Simulation summary

Compound, Symmetry, Functional, Remark, Formation energy referenced to the P-3m1 phases of Ta3B2Si and Ta3B2Al [meV per atom]
Ta6B4AlSi, C2/m, PET-MAD-S 1.6 (machine-learned potential), doubtful: the cell and its end members may not have kept one structure, 10.28